PBE0-D3(BJ)//ωB97X-D3(BJ) gives the product complex of the gas-phase protolysis SiF3NH2 + NH3 → SiF2(NH2)2 + HF (singlet) (remark: not checked against measurements) an enthalpy at 298 K relative to the separated reactants of 29.5 kJ/mol.
ωB97M-V//ωB97X-D3(BJ) gives an intermediate in the gas-phase ligand-exchange reaction WHF5 + BH3 → WH2F4 + BH2F (singlet, with both the old and the new bonds) (remark: not checked against measurements) an enthalpy at 298 K relative to the separated reactants of -101.9 kJ/mol.
PBE0-D3(BJ)//ωB97X-D3(BJ) predicts that the reactant complex of the gas-phase protolysis MoO2(NH2)Br + NH3 → MoO2(NH2)2 + HBr (singlet) (remark: not checked against measurements) has an enthalpy at 298 K relative to the separated reactants of -56.0 kJ/mol.
PBE0-D3(BJ)//ωB97X-D3(BJ) gives the product complex of the gas-phase ligand exchange Ti(CH3)2Cp2 + BH3 → TiH(CH3)Cp2 + BH2CH3 (singlet) (remark: not checked against measurements) an enthalpy at 298 K relative to the separated reactants of -193.2 kJ/mol.
ωB97M-V//ωB97X-D3(BJ) predicts that the pre-reactive complex for gas-phase ligand exchange between ScHCl2 and AlH3 to form ScH2Cl and AlH2Cl (singlet) (remark: not checked against measurements) has an enthalpy at 298 K relative to the separated reactants of -176.4 kJ/mol.
PW6B95-D3(BJ)//ωB97X-D3(BJ) predicts that the reactant complex of the gas-phase protolysis Al(CH3CH(CH3)O)(CH3)F + HF → Al(CH3CH(CH3)O)F2 + CH4 (singlet) (remark: not checked against measurements) has an enthalpy at 298 K relative to the separated reactants of -44.8 kJ/mol.
r²SCAN-D4//ωB97X-D3(BJ) gives the product complex of the gas-phase ligand exchange Hf(N(CH3)2)4 + Al(CH3)2Cl → Hf(N(CH3)2)3Cl + Al(N(CH3)2)(CH3)2 (singlet) (remark: not checked against measurements) an enthalpy at 298 K relative to the separated reactants of -206.5 kJ/mol.
PW6B95-D3(BJ)//ωB97X-D3(BJ) gives the MoHCl3···GeH3Cl product complex formed by gas-phase ligand exchange between MoCl4 and GeH4 (triplet) (remark: not checked against measurements) an enthalpy at 298 K relative to the separated reactants of 22.7 kJ/mol.
ωB97M-V//ωB97X-D3(BJ) predicts that the reactant complex of the gas-phase abstraction Mo(N(CH3)2)4 + CH3 → Mo(CH3NCH2)(N(CH3)2)3 + CH4 (doublet) (remark: not checked against measurements) has an enthalpy at 298 K relative to the separated reactants of -99.6 kJ/mol.
ωB97M-V//ωB97X-D3(BJ) predicts that an intermediate in the gas-phase ligand-exchange reaction GaHF2 + BH3 → GaH2F + BH2F (singlet, with both the old and the new bonds) (remark: not checked against measurements) has an enthalpy at 298 K relative to the separated reactants of -98.6 kJ/mol.
PW6B95-D3(BJ)//ωB97X-D3(BJ) gives an intermediate of the gas-phase reaction CoCp2 + Si(OH)3(Si(OH)3) → Co(Si(OH)3)Cp + Si(OH)3(cyclo[CHCHCHCHCH]) (doublet, whose only reacting bonds are the old Co-C and the new Co-Si; second reactant: a molecular model of an oxygen vacancy, which is an Si-Si bond; surface modeled: silica) (remark: not checked against measurements) an enthalpy at 298 K relative to the separated reactants of 45.6 kJ/mol.
r²SCAN-D4//ωB97X-D3(BJ) predicts that the pre-reactive complex for gas-phase ligand exchange between TaH3Cl2 and AlH3 to form TaH4Cl and AlH2Cl (singlet) (remark: not checked against measurements) has an enthalpy at 298 K relative to the separated reactants of -158.8 kJ/mol.
ωB97M-V//ωB97X-D3(BJ) predicts that the product complex of the gas-phase reaction Ru(dmpd)2 + Si(NH2)4 → Ru(dmpd)(NH2) + Si(NH2)3(CH(C(CH2)(CH3))2) (singlet; second reactant: a molecular model of an amino group; surface modeled: silicon nitride; dmpd: 2,4-dimethylpentadienyl) (remark: not checked against measurements) has an enthalpy at 298 K relative to the separated reactants of 135.4 kJ/mol.
PBE0-D3(BJ)//ωB97X-D3(BJ) gives the RuH2Cl2···AlH2Cl product complex formed by gas-phase ligand exchange between RuHCl3 and AlH3 (singlet) (remark: not checked against measurements; a ground state's spin is unsure) an enthalpy at 298 K relative to the separated reactants of -297.0 kJ/mol.
r²SCAN-D4//ωB97X-D3(BJ) predicts that the product complex of the gas-phase protolysis TaCp(CO)4 + HCOOH → Ta(HCOO)(CO)4 + CpH (singlet) (remark: not checked against measurements) has an enthalpy at 298 K relative to the separated reactants of 88.5 kJ/mol.
PBE0-D3(BJ)//ωB97X-D3(BJ) gives the pre-reactive complex for the protonolysis reaction Ta(CH3O)(CH3)2Cl2 + CH3OH → Ta(CH3O)2(CH3)Cl2 + CH4 in the gas phase (singlet) (remark: not checked against measurements) an enthalpy at 298 K relative to the separated reactants of -27.5 kJ/mol.